Simulation summary

GeSi2 [P3m1] / GFN1-xTB (tight binding) / hole effective mass (harmonic mean over directions) 0.247 m_0
AgCu3Co2Sn2 [Amm2] / MACE-MPA-0 (machine-learned potential) / cell volume per atom 14.6 Å³ per atom
strontium iron niobate [P4/mmm], ε_biax = +3% in the (110) plane / PBEsol / magnetization M 0.40 Bohr magnetons per atom
SrGa2Al2 [C2/m] / SevenNet-l3i5 (machine-learned potential) / cell volume per atom 22.1 Å³ per atom
Nb4TaN5 [P-6m2], -2% uniaxial strain along [0001] / PET-OMAD-S (machine-learned potential) / strain energy per atom 7.967 meV/atom / σ (uniaxial, tension positive) -12.34 GPa
cubic BaTiO3 [Pm-3m], +0.75% biaxial strain in the (001) plane / r²SCAN / average electron effective mass 0.62 m_0 [observed: unstrained BaTiO3 (phase not stated): electron mass = 10 m_e (smallest effective mass, slightly oxygen-deficient)]
SiPdGe [P4/nmm] / MACE-MPA-0 (machine-learned potential) / cell volume per atom 16.7 Å³ per atom
Ca2AlSb [Amm2] / LAK / electronic density of states near the Fermi level (within about 0.2 eV) 0.539 states/eV per atom / average vF 3.330 10⁵ m/s